Simulation summary

film of Ga2AsP (100) [zincblende (110)] on Sb2S3 (101), fit 3 | r²SCAN+rVV10 | W_sep: 0.334 J m-2 | shortest distance across the interface: 2.51 Å | interface dipole barrier: 0.583 eV
film of BaHBr (101) on AlGaAs2 (100) [zincblende (110)] | r²SCAN+rVV10 | W_sep: 0.726 J m-2 | shortest distance across the interface: 1.72 Å | interface dipole barrier: -1.40 eV
film of Na2O (110) on ZnO (11-20), fit 3 | r²SCAN+rVV10 | W_sep: 1.14 J m-2 | shortest distance across the interface: 1.94 Å | interface dipole barrier: -1.51 eV
film of GdScO3 (100) on CuInS2 (110) | r²SCAN+rVV10 | W_sep: 1.14 J m-2 | shortest distance across the interface: 2.06 Å | interface dipole barrier: -1.12 eV